Relaxed structures from a DFT study of N on O's site near the interface of Al2O3 on Al0.25Ga0.75N(0001)

They can include metastable forms and reference structures, such as a clean host or a free molecule. Learned potentials proposed many of the starting structures, and made any amorphous part.

A periodic cell (Al71Ga56H4N76O78, net moment 1 μB), relaxed in r2SCAN:
285
Lattice="11.4785 0 0 -0.4415 11.47 0 -0.3357 -0.4538 23.5157" pbc="T T T"
N 3.497 0.893 0.022
N 0.807 10.089 0.045
N 8.725 2.401 0.145
N 5.582 3.183 0.05
N 2.528 4.009 0.131
N 10.95 4.802 0.095
N 7.844 5.497 0.068
N 0.363 1.685 0.187
N 4.711 6.3 0.216
N 6.921 8.589 0.176
N 6.541 0.164 0.31
N 1.74 7.085 0.268
N 10.047 7.843 0.298
N 3.949 9.333 0.255
N 9.122 10.915 0.317
Al 5.182 1.461 0.728
Ga 2.184 2.186 0.724
Ga 10.481 3.011 0.731
Ga 7.354 3.721 0.688
Ga 4.324 4.468 0.771
Ga 1.216 5.26 0.8
Ga 9.575 6.002 0.796
Ga 6.544 6.762 0.782
Al 3.485 7.577 0.849
Ga 0.356 8.352 0.836
Ga 2.565 10.629 0.756
Ga 10.964 11.34 0.792
Al 8.293 0.717 0.868
Ga 8.674 9.085 0.883
Al 5.672 9.836 0.855
N 8.251 0.676 2.746
N 5.18 1.387 2.669
N 2.162 2.166 2.696
N 10.527 2.965 2.688
N 7.407 3.721 2.686
N 4.322 4.487 2.729
N 6.529 6.792 2.736
N 3.402 7.556 2.734
N 5.669 9.886 2.74
N 2.558 10.664 2.715
N 10.96 11.367 2.736
N 1.246 5.302 2.753
N 9.621 6.009 2.752
N 0.401 8.302 2.78
N 8.733 9.082 2.801
Al 6.514 0.177 3.329
Al 3.45 0.927 3.33
Ga 0.375 1.694 3.345
Ga 8.749 2.468 3.338
Ga 5.647 3.188 3.313
Ga 2.554 3.972 3.339
Ga 3.876 9.36 3.341
Ga 10.959 4.74 3.368
Ga 7.843 5.497 3.35
Ga 4.759 6.279 3.351
Al 1.687 7.04 3.371
Ga 10.079 7.8 3.371
Ga 6.962 8.573 3.397
Ga 0.816 10.109 3.387
Ga 9.175 10.883 3.376
N 6.54 0.165 5.227
N 3.417 0.884 5.246
N 0.332 1.712 5.305
N 8.808 2.462 5.295
N 5.66 3.2 5.27
N 2.559 3.965 5.293
N 10.948 4.692 5.328
N 7.831 5.532 5.306
N 4.811 6.302 5.311
N 1.678 7.024 5.27
N 10.053 7.827 5.322
N 7.006 8.549 5.347
N 3.853 9.374 5.292
N 0.842 10.114 5.333
N 9.193 10.825 5.328
Ga -0.07 -0.093 5.95
Ga 8.307 0.667 5.905
Ga 5.191 1.412 5.885
Ga 2.117 2.18 5.944
Al 10.525 2.947 5.939
Ga 7.437 3.713 5.893
Ga 4.336 4.49 5.884
Ga 1.239 5.24 5.946
Ga 9.631 6.011 5.905
Al 6.549 6.793 5.902
Ga 3.442 7.569 5.911
Ga 0.363 8.317 5.932
Al 8.753 9.074 5.914
Ga 5.648 9.855 5.899
Al 2.567 10.619 5.918
N 5.181 1.415 7.829
N 7.47 3.666 7.841
N 4.296 4.47 7.83
N 9.659 5.991 7.846
N 6.562 6.787 7.795
N 8.777 9.084 7.809
N 5.602 9.855 7.844
N 2.59 10.587 7.817
N -0.027 -0.063 7.908
N 8.319 0.687 7.858
N 2.088 2.214 7.929
N 10.53 2.893 7.852
N 1.28 5.205 7.924
N 3.45 7.602 7.867
N 0.368 8.303 7.883
Al 8.784 2.424 8.45
Ga 5.663 3.197 8.411
Ga 7.883 5.482 8.422
Ga 4.778 6.275 8.395
Ga 6.985 8.616 8.418
Ga 6.536 0.172 8.475
Ga 3.424 0.897 8.508
Al 0.357 1.676 8.537
Al 2.598 3.956 8.49
Ga 10.943 4.702 8.518
Ga 1.69 7.029 8.501
Ga 10.074 7.776 8.491
Al 3.877 9.36 8.466
Ga 0.835 10.084 8.536
Ga 9.225 10.87 8.482
N 8.824 2.436 10.332
N 5.65 3.208 10.336
N 4.799 6.251 10.326
N 6.513 0.177 10.413
N 2.69 3.97 10.419
N 7.874 5.475 10.36
N 10.071 7.741 10.436
N 6.966 8.698 10.36
N 3.87 9.379 10.364
N 9.255 10.868 10.423
N 3.4 0.856 10.483
N 0.337 1.673 10.489
N 10.924 4.681 10.499
N 1.697 7.008 10.48
N 0.881 10.038 10.505
Ga 6.596 6.85 10.817
Ga 7.442 3.667 10.903
Al 4.455 4.504 10.948
Ga 3.502 7.567 10.918
Ga 5.176 1.447 11.016
Ga 1.276 5.188 10.964
Ga 8.775 9.103 10.985
Al 5.612 9.9 11.021
Ga 8.312 0.654 11.053
Ga 2.122 2.202 11.052
Al 10.489 2.913 11.054
Ga 0.343 8.256 11.114
Al 2.59 10.575 11.149
Ga -0.032 -0.186 11.178
Ga 9.565 5.992 11.17
H 8.368 0.635 12.584
O 7.41 3.28 12.733
O 5.051 4.672 12.658
N 6.732 7.023 12.679
O 5.329 10.058 12.687
O 4.778 1.955 12.825
O 1.143 5.025 12.819
O 3.788 7.286 12.759
O 9.094 9.007 12.808
O 10.448 2.963 12.889
O 1.905 2.413 12.98
O 9.058 6.137 13.005
O 0.203 7.94 13.016
O 2.595 10.741 12.958
O -0.224 10.78 12.998
Al 5.207 6.285 13.296
Al 5.759 3.27 13.611
Al 8.18 7.739 13.605
Al 0.567 3.512 13.672
Al 8.803 2.828 13.773
Al 0.684 6.432 13.804
Al 10.581 9.268 13.922
Al 4.226 10.601 13.854
Al 3.366 2.128 13.957
Al 1.606 -0.27 14.214
Al 3.473 7.676 14.429
O 8.7 1.26 14.632
O -0.427 5.447 14.709
O 7.024 8.58 14.749
O 4.2 3.466 14.793
Al 9.262 5.732 14.809
O 5.51 0.305 14.888
O 2.081 6.697 14.864
O 3.048 0.747 15.039
O 4.895 6.715 14.976
O 9.563 7.614 15.017
O 3.799 9.28 15.039
O 0.425 0.835 15.075
O 6.724 2.857 15.077
O 9.014 3.968 15.066
O 0.752 9.685 15.142
O 9.489 10.199 15.13
Al 10.163 0.446 15.286
Al 7.037 1.038 15.446
O 0.812 3.396 15.423
O 7.394 5.85 15.442
Al 6.445 7.328 15.925
Al 8.004 9.546 15.854
Al 7.46 4.134 16.178
Al 4.481 0.815 16.364
Al -0.25 4.727 16.364
O 7.279 11.022 16.441
Al 4.29 3.925 16.51
Al 0.53 1.945 16.57
Al 2.119 6.375 16.636
O 10.296 1.252 16.823
O 9.59 5.706 16.837
Al 3.904 9.116 16.831
Al 0.913 9.226 16.82
Al 9.587 7.493 16.947
O 6.139 1.362 17.044
O 2.394 8.113 16.968
O 7.938 8.189 17.023
O 3.791 2.333 17.131
O 5.883 4.424 17.192
O 0.554 6.045 17.174
O 5.258 7.993 17.193
O 3.198 5.146 17.261
O 10.757 8.813 17.32
O 3.925 10.779 17.384
O -0.28 3.39 17.56
O 8.437 3.684 17.675
Al 7.145 0.317 17.948
O 1.489 1.372 18.026
Al 9.577 2.38 17.972
O 1.55 9.91 18.377
Al 9.026 5.246 18.574
O 8.458 1.124 18.689
Al 3.251 2.278 18.806
O 9.705 7.136 18.884
Al 5.077 7.589 18.924
Al 5.868 4.542 19.005
Al 10.252 9.211 19.017
Al 1.49 -0.022 19.15
O 5.899 10.739 19.119
O 2.084 3.622 19.214
O 3.763 8.798 19.174
O 8.666 10.04 19.216
O -0.648 10.931 19.229
Al 0.257 3.361 19.337
Al 2.935 5.226 19.276
O 4.646 5.929 19.27
Al 4.093 10.659 19.282
O 1.745 6.588 19.38
O 3.381 0.593 19.524
O 10.536 2.063 19.507
O 4.764 3.219 19.539
O 10.605 4.833 19.504
Al 1.957 8.403 19.477
Al 9.824 0.396 19.579
O 7.484 5.124 19.573
Al -0.159 6.563 19.616
Al 7.097 9.613 19.721
O 6.493 8.016 19.795
O 0.143 8.428 19.912
O 1.57 -0.307 21.049
O 6.694 2.009 21.22
O 0.539 3.529 21.218
O 3.04 5.051 21.188
O 3.982 10.554 21.201
O 9.271 0.526 21.302
O 2.068 8.631 21.303
Al 5.212 2.876 21.429
O 10.844 6.298 21.423
O 3.402 2.237 21.466
O 8.915 3.775 21.466
O 5.773 4.693 21.45
Al 7.568 5.045 21.515
O 7.226 9.669 21.494
Al 3.173 0.413 21.565
O 8.017 6.837 21.592
O 4.807 7.571 21.577
O 10.023 9.193 21.578
Al 0.481 9.527 21.609
Al 10.582 4.48 21.682
Al 6.622 7.986 21.746
Al 8.318 2.043 21.763
Al 2.225 3.572 21.768
Al 4.457 5.826 21.872
Al 3.669 8.94 21.915
Al 9.64 7.448 21.98
Al 8.744 10.386 22.015
H 0.029 1.207 22.68
H 6.232 -0.306 22.799
H 1.366 6.645 22.763

A periodic cell (Al71Ga56H4N76O78, charge +2, net moment 1 μB), relaxed in HSE06:
285
Lattice="11.4785 0 0 -0.4415 11.47 0 -0.3357 -0.4538 23.5157" pbc="T T T"
N 3.479 0.884 0.025
N 5.565 3.177 0.057
N 2.515 4.003 0.133
N 10.936 4.795 0.136
N 7.826 5.493 0.083
N 0.793 10.087 0.073
N 0.344 1.678 0.216
N 8.709 2.395 0.169
N 4.697 6.291 0.219
N 6.905 8.59 0.203
N 6.522 0.156 0.339
N 1.72 7.08 0.3
N 10.023 7.843 0.346
N 3.93 9.326 0.267
N 9.103 10.919 0.346
Al 5.162 1.454 0.736
Ga 2.171 2.178 0.728
Ga 7.334 3.716 0.697
Ga 10.463 3.001 0.761
Ga 4.308 4.461 0.776
Ga 1.207 5.253 0.82
Ga 9.552 5.998 0.823
Ga 6.524 6.76 0.794
Ga 2.553 10.622 0.77
Ga 10.946 11.333 0.82
Al 8.27 0.713 0.897
Al 3.471 7.57 0.864
Ga 0.34 8.349 0.865
Ga 8.649 9.091 0.915
Al 5.65 9.828 0.878
N 5.157 1.375 2.687
N 2.14 2.154 2.708
N 10.501 2.957 2.718
N 7.383 3.711 2.705
N 4.3 4.477 2.743
N 2.539 10.651 2.736
N 8.227 0.664 2.781
N 1.222 5.29 2.775
N 9.593 6.001 2.784
N 6.506 6.784 2.76
N 3.384 7.548 2.757
N 0.374 8.292 2.812
N 8.705 9.074 2.839
N 5.645 9.87 2.77
N 10.934 11.353 2.768
Al 6.487 0.163 3.348
Al 3.427 0.914 3.34
Ga 5.623 3.174 3.319
Ga 2.531 3.96 3.344
Ga 0.351 1.683 3.353
Ga 8.722 2.459 3.354
Ga 10.933 4.732 3.385
Ga 7.815 5.485 3.366
Ga 4.736 6.267 3.362
Al 1.665 7.03 3.384
Ga 10.051 7.792 3.396
Ga 6.937 8.56 3.422
Ga 3.855 9.352 3.361
Ga 0.797 10.099 3.404
Ga 9.15 10.87 3.404
N 6.508 0.14 5.262
N 3.391 0.868 5.264
N 0.3 1.697 5.317
N 8.774 2.445 5.322
N 5.63 3.179 5.287
N 2.525 3.951 5.303
N 7.795 5.513 5.336
N 4.779 6.286 5.337
N 1.651 7.013 5.291
N 3.837 9.363 5.328
N 10.912 4.685 5.353
N 10.017 7.814 5.364
N 6.975 8.528 5.398
N 0.818 10.099 5.356
N 9.161 10.803 5.372
Ga 8.274 0.652 5.917
Ga 5.16 1.394 5.895
Ga 2.084 2.164 5.935
Al 10.495 2.933 5.942
Ga 7.402 3.693 5.905
Ga 4.301 4.467 5.876
Ga 1.208 5.228 5.947
Ga 9.592 5.997 5.926
Al 6.515 6.767 5.915
Ga 3.412 7.559 5.918
Ga 0.335 8.304 5.939
Ga 5.624 9.837 5.932
Al 2.541 10.605 5.931
Ga 11.386 -0.105 5.952
Al 8.719 9.055 5.953
N 4.251 4.441 7.826
N 6.515 6.749 7.845
N 2.565 10.57 7.841
N -0.056 -0.081 7.913
N 8.274 0.665 7.882
N 5.152 1.391 7.857
N 2.052 2.191 7.92
N 10.494 2.877 7.862
N 7.426 3.642 7.869
N 1.238 5.199 7.938
N 9.599 5.976 7.885
N 3.422 7.596 7.887
N 0.332 8.285 7.898
N 8.716 9.056 7.901
N 5.601 9.82 7.935
Al 8.753 2.4 8.442
Ga 5.612 3.183 8.412
Ga 7.834 5.445 8.449
Ga 4.714 6.239 8.376
Ga 6.938 8.534 8.414
Ga 6.503 0.165 8.512
Ga 3.384 0.889 8.507
Al 0.329 1.662 8.529
Al 2.547 3.929 8.466
Ga 10.9 4.686 8.507
Ga 1.664 7.024 8.505
Ga 10.056 7.748 8.515
Al 3.848 9.349 8.489
Ga 0.801 10.064 8.533
Ga 9.2 10.879 8.477
N 8.801 2.389 10.332
N 4.665 6.176 10.299
N 5.589 3.22 10.359
N 2.608 3.932 10.389
N 7.809 5.379 10.412
N 3.863 9.397 10.395
N 9.269 10.922 10.413
N 6.466 0.194 10.481
N 3.357 0.861 10.487
N 0.311 1.675 10.483
N 10.856 4.687 10.495
N 1.698 7.007 10.49
N 10.06 7.723 10.469
N 0.842 10.014 10.505
N 7.024 8.753 10.835
Ga 7.413 3.552 10.888
Ga 1.218 5.184 10.901
Ga 5.1 1.484 11.029
Al 10.463 2.908 11.037
Al 4.313 4.45 10.953
Ga 3.49 7.582 10.955
Ga 8.94 9.193 11.022
Ga 8.304 0.639 11.077
Ga 2.07 2.195 11.075
Ga 6.334 6.3 11.088
Al 5.514 9.989 11.104
Al 2.53 10.581 11.123
Ga -0.016 -0.155 11.177
Ga 9.502 5.982 11.172
Ga 0.356 8.227 11.162
N 6.954 7.857 11.899
H 8.334 0.609 12.615
O 7.357 3.303 12.735
O 4.917 4.838 12.675
O 1.209 5.011 12.734
O 4.047 7.494 12.726
O 4.715 2.072 12.842
O 9.258 9.079 12.82
O 5.227 10.011 12.827
O 10.408 2.973 12.858
O 2.547 10.794 12.903
O 1.866 2.444 12.991
O 8.835 6.162 12.986
O -0.206 10.818 12.989
O 0.286 7.892 13.066
Al 8.296 7.806 13.487
Al 5.736 3.376 13.623
Al 0.493 3.602 13.662
Al 8.785 2.85 13.753
Al 4.059 6.04 13.776
Al 0.851 6.381 13.82
Al 5.157 8.479 13.832
Al 4.041 10.897 13.938
Al 3.313 2.239 13.992
Al 10.693 9.28 13.967
Al 1.59 -0.248 14.178
O 11.054 5.339 14.504
O 8.713 1.294 14.627
O 2.485 6.234 14.605
O 6.983 8.569 14.578
O 4.15 3.659 14.789
Al 9.27 5.733 14.792
O 5.196 6.874 14.8
O 5.572 0.47 14.858
O 3.168 0.691 14.927
O 9.577 7.624 14.947
O 8.998 3.976 15.035
O 4.152 9.423 14.965
O 0.481 0.844 15.094
O 6.678 2.931 15.096
O 0.75 9.694 15.107
O 9.511 10.235 15.111
Al 10.205 0.486 15.272
O 0.858 3.401 15.386
Al 7.084 1.116 15.462
O 7.492 5.849 15.539
Al 8.021 9.577 15.768
Al 6.545 7.27 15.985
Al 7.485 4.15 16.202
Al -0.146 4.779 16.284
Al 4.597 0.81 16.413
Al 2.36 6.4 16.387
O 7.266 11.009 16.388
Al 0.563 1.99 16.575
Al 4.344 3.919 16.573
O 0.703 6.248 16.657
O 2.501 8.138 16.734
Al 3.999 9.093 16.673
O 10.326 1.343 16.775
O 9.734 5.717 16.777
Al 0.968 9.13 16.762
Al 9.64 7.495 16.895
O 7.96 8.198 16.882
O 6.218 1.375 17.075
O 3.829 2.309 17.094
O 5.916 4.442 17.234
O 5.305 7.951 17.183
O 3.243 5.157 17.254
O 10.779 8.817 17.276
O 3.974 10.739 17.349
O -0.187 3.471 17.54
O 8.495 3.73 17.663
Al 7.204 0.278 17.945
O 1.539 1.367 17.995
Al 9.618 2.419 17.961
O 1.545 9.833 18.34
O 8.517 1.121 18.643
Al 9.063 5.272 18.557
Al 3.247 2.262 18.792
O 9.699 7.134 18.819
Al 5.068 7.597 18.928
Al 10.28 9.261 18.959
Al 1.528 -0.055 19.102
Al 5.869 4.559 19.066
O 5.92 10.724 19.108
O 2.099 3.63 19.195
O 3.738 8.764 19.193
O 8.679 10.034 19.207
O -0.633 10.967 19.17
Al 0.272 3.421 19.339
Al 2.906 5.255 19.251
O 4.627 5.94 19.282
O 1.646 6.587 19.295
Al 4.102 10.613 19.262
O 3.391 0.557 19.484
O 10.569 2.104 19.477
O 4.765 3.204 19.523
O 10.627 4.883 19.473
Al 1.929 8.391 19.499
Al 9.858 0.433 19.584
O 7.512 5.132 19.575
Al -0.221 6.606 19.699
Al 7.115 9.614 19.748
O 6.483 8.029 19.802
O 0.096 8.451 19.938
O 1.575 -0.34 21.019
O 6.699 2.019 21.229
O 0.537 3.578 21.215
O 3.019 5.072 21.174
O 3.966 10.533 21.193
O 9.283 0.54 21.3
O 2.04 8.592 21.319
O 3.387 2.223 21.445
Al 5.205 2.862 21.423
O 5.767 4.691 21.417
O 8.921 3.777 21.486
Al 7.57 5.049 21.52
O 10.785 6.303 21.458
O 7.233 9.673 21.513
Al 3.163 0.393 21.56
O 7.996 6.847 21.616
O 4.803 7.57 21.596
O 10.015 9.204 21.636
Al 0.464 9.525 21.634
Al 10.573 4.479 21.742
Al 8.312 2.048 21.79
Al 2.226 3.58 21.764
Al 6.606 7.995 21.77
Al 4.447 5.824 21.867
Al 3.649 8.926 21.92
Al 9.603 7.47 22.036
Al 8.741 10.404 22.041
H -0.001 1.197 22.713
H 6.221 -0.322 22.831
H 1.356 6.647 22.797

A periodic cell (Al71Ga56H4N76O78, charge +1), relaxed in HSE06:
285
Lattice="11.4785 0 0 -0.4415 11.47 0 -0.3357 -0.4538 23.5157" pbc="T T T"
N 3.487 0.883 0.02
N 5.57 3.176 0.054
N 2.523 3.999 0.124
N 10.942 4.795 0.127
N 7.834 5.494 0.08
N 0.798 10.086 0.07
N 0.35 1.678 0.21
N 8.716 2.395 0.165
N 4.704 6.29 0.218
N 6.914 8.591 0.197
N 6.529 0.157 0.333
N 1.728 7.08 0.295
N 10.03 7.843 0.339
N 3.94 9.325 0.263
N 9.107 10.918 0.336
Al 5.168 1.453 0.733
Ga 2.177 2.176 0.722
Ga 7.34 3.716 0.693
Ga 10.469 3.002 0.756
Ga 4.314 4.461 0.772
Ga 1.215 5.252 0.811
Ga 9.561 5.999 0.818
Ga 6.532 6.762 0.79
Ga 2.561 10.62 0.764
Ga 10.95 11.333 0.814
Al 8.276 0.713 0.892
Al 3.479 7.571 0.86
Ga 0.346 8.349 0.861
Ga 8.656 9.091 0.909
Al 5.658 9.829 0.873
N 5.162 1.378 2.683
N 2.143 2.157 2.702
N 10.505 2.96 2.711
N 7.388 3.716 2.698
N 4.304 4.48 2.737
N 2.543 10.655 2.73
N 8.231 0.667 2.776
N 1.228 5.293 2.766
N 9.598 6.005 2.779
N 6.511 6.789 2.754
N 3.388 7.552 2.751
N 0.378 8.296 2.807
N 8.71 9.078 2.831
N 5.651 9.875 2.764
N 10.936 11.357 2.761
Al 6.491 0.166 3.348
Al 3.431 0.918 3.336
Ga 5.627 3.179 3.316
Ga 2.535 3.963 3.341
Ga 0.355 1.686 3.351
Ga 8.726 2.463 3.352
Ga 10.938 4.736 3.381
Ga 7.819 5.49 3.364
Ga 4.741 6.271 3.359
Al 1.669 7.033 3.379
Ga 10.053 7.797 3.394
Ga 6.942 8.565 3.42
Ga 3.86 9.356 3.359
Ga 0.8 10.104 3.4
Ga 9.153 10.873 3.404
N 6.51 0.147 5.26
N 3.392 0.877 5.256
N 0.3 1.703 5.313
N 8.775 2.454 5.315
N 5.633 3.189 5.28
N 2.527 3.956 5.297
N 10.914 4.69 5.346
N 7.797 5.522 5.33
N 4.782 6.294 5.328
N 1.652 7.02 5.283
N 3.84 9.371 5.323
N 0.818 10.108 5.349
N 10.016 7.823 5.358
N 6.977 8.536 5.388
N 9.161 10.808 5.369
Ga 8.278 0.661 5.919
Ga 5.161 1.405 5.893
Ga 2.084 2.171 5.938
Al 10.495 2.939 5.943
Ga 7.403 3.703 5.907
Ga 4.303 4.476 5.876
Ga 1.21 5.234 5.945
Ga 9.595 6.005 5.923
Al 6.517 6.778 5.917
Ga 3.415 7.565 5.916
Ga 0.335 8.312 5.936
Ga 5.63 9.841 5.939
Al 2.541 10.615 5.927
Ga 11.384 -0.099 5.957
Al 8.715 9.061 5.96
N 5.148 1.411 7.847
N 4.25 4.455 7.821
N 6.516 6.762 7.836
N 2.561 10.585 7.83
N -0.064 -0.072 7.916
N 8.278 0.681 7.878
N 2.047 2.202 7.919
N 10.492 2.886 7.859
N 7.425 3.658 7.865
N 1.238 5.206 7.927
N 9.604 5.986 7.874
N 3.421 7.605 7.877
N 0.329 8.299 7.889
N 8.708 9.063 7.901
N 5.604 9.828 7.935
Al 8.749 2.417 8.45
Ga 5.61 3.201 8.423
Ga 7.839 5.463 8.45
Ga 4.717 6.251 8.387
Ga 6.502 0.184 8.502
Ga 3.383 0.9 8.509
Al 0.324 1.67 8.538
Al 2.55 3.941 8.469
Ga 10.9 4.696 8.507
Ga 1.66 7.034 8.498
Ga 10.054 7.76 8.518
Ga 6.934 8.536 8.462
Al 3.843 9.362 8.482
Ga 0.799 10.076 8.537
Ga 9.192 10.883 8.493
N 8.789 2.426 10.335
N 4.698 6.212 10.305
N 6.461 0.233 10.448
N 5.585 3.25 10.363
N 2.618 3.951 10.385
N 7.816 5.436 10.402
N 3.847 9.419 10.371
N 9.238 10.909 10.427
N 3.355 0.877 10.482
N 0.301 1.678 10.491
N 10.86 4.694 10.488
N 1.685 7.017 10.468
N 10.054 7.738 10.463
N 0.836 10.029 10.503
N 6.949 8.761 10.834
Ga 7.402 3.613 10.898
Ga 1.222 5.196 10.894
Ga 3.48 7.601 10.934
Ga 5.103 1.503 11.026
Al 10.457 2.921 11.044
Al 4.327 4.496 10.974
Ga 6.4 6.489 11.038
Ga 8.847 9.161 11.019
Ga 8.286 0.663 11.069
Ga 2.069 2.21 11.075
Al 5.526 10.005 11.053
Al 2.53 10.593 11.123
Ga -0.043 -0.168 11.189
Ga 9.515 5.999 11.173
Ga 0.344 8.241 11.156
N 6.725 7.901 12.156
H 8.306 0.659 12.607
O 7.34 3.354 12.74
O 4.802 4.813 12.715
O 1.198 5.012 12.727
O 3.894 7.551 12.718
O 4.726 2.051 12.837
O 9.236 9.057 12.812
O 5.221 10.12 12.758
O 10.404 2.993 12.865
O 2.532 10.809 12.902
O 1.872 2.444 12.995
O 8.892 6.17 12.993
O -0.225 10.799 12.997
O 0.288 7.891 13.053
Al 8.228 7.798 13.445
Al 5.706 3.386 13.634
Al 5.307 8.475 13.601
Al 0.503 3.6 13.666
Al 4.036 6.119 13.739
Al 8.764 2.876 13.762
Al 0.871 6.39 13.803
Al 4.062 10.875 13.913
Al 3.323 2.196 13.986
Al 10.661 9.241 13.977
Al 1.143 11.194 14.175
O -0.387 5.371 14.541
O 8.721 1.307 14.623
O 2.483 6.213 14.63
O 7.033 8.613 14.632
O 5.272 6.887 14.682
O 4.171 3.557 14.83
Al 9.304 5.762 14.781
O 5.571 0.47 14.857
O 3.166 0.664 14.943
O 4.244 9.373 14.865
O 9.029 4.002 15.039
O 9.622 7.64 14.964
O 0.489 0.837 15.094
O 6.72 2.938 15.083
O 0.754 9.675 15.113
O 9.525 10.242 15.12
Al 10.21 0.491 15.26
O 0.849 3.393 15.394
Al 7.085 1.119 15.456
O 7.523 5.871 15.548
Al 8.044 9.588 15.792
Al 6.555 7.3 15.93
Al 7.51 4.167 16.192
Al -0.137 4.778 16.302
Al 4.585 0.791 16.397
Al 2.369 6.379 16.405
O 7.286 11.029 16.395
Al 0.566 1.979 16.575
Al 4.354 3.879 16.585
Al 4.036 9.067 16.553
O 2.527 8.13 16.71
O 10.329 1.336 16.775
O 9.75 5.726 16.805
O 0.731 6.209 16.757
Al 0.992 9.123 16.766
Al 9.651 7.505 16.89
O 7.983 8.213 16.914
O 6.205 1.375 17.07
O 3.826 2.279 17.123
O 5.305 7.923 17.147
O 5.93 4.424 17.227
O 3.266 5.135 17.265
O 10.807 8.807 17.294
O 3.982 10.691 17.307
O -0.185 3.46 17.552
O 8.506 3.731 17.664
Al 7.2 0.289 17.94
O 1.53 1.357 18.009
Al 9.623 2.414 17.962
O 1.569 9.82 18.351
Al 9.078 5.276 18.556
O 8.515 1.121 18.651
Al 3.256 2.246 18.81
O 9.718 7.144 18.849
Al 5.077 7.587 18.894
Al 5.886 4.555 19.05
Al 10.284 9.234 18.972
Al 1.532 -0.071 19.102
O 5.919 10.716 19.091
O 2.109 3.617 19.21
Al 2.926 5.242 19.248
O 3.752 8.738 19.224
O 8.687 10.033 19.217
Al 4.099 10.58 19.225
O -0.626 10.947 19.18
Al 0.28 3.404 19.34
O 4.646 5.933 19.28
O 1.67 6.578 19.322
O 3.405 0.535 19.472
O 10.571 2.092 19.482
O 4.781 3.204 19.527
O 10.636 4.875 19.491
Al 1.949 8.38 19.514
Al 9.862 0.418 19.578
O 7.524 5.129 19.575
Al -0.199 6.6 19.702
Al 7.115 9.607 19.731
O 6.484 8.022 19.788
O 0.118 8.447 19.953
O 1.587 -0.347 21.019
O 6.707 2.012 21.229
O 0.544 3.562 21.218
O 3.038 5.058 21.174
O 3.981 10.526 21.188
O 9.289 0.535 21.298
O 2.052 8.587 21.334
O 3.397 2.211 21.43
Al 5.215 2.861 21.413
O 5.78 4.686 21.425
Al 3.181 0.378 21.55
O 8.927 3.772 21.484
Al 7.579 5.046 21.515
O 10.801 6.301 21.463
O 7.234 9.668 21.5
O 8.004 6.844 21.61
O 4.819 7.561 21.605
O 10.018 9.199 21.631
Al 0.475 9.518 21.629
Al 10.581 4.477 21.727
Al 8.321 2.043 21.784
Al 2.236 3.569 21.754
Al 6.613 7.991 21.759
Al 4.461 5.819 21.866
Al 3.666 8.921 21.912
Al 9.612 7.466 22.028
Al 8.742 10.397 22.03
H 0.005 1.198 22.706
H 6.224 -0.32 22.825
H 1.364 6.651 22.792
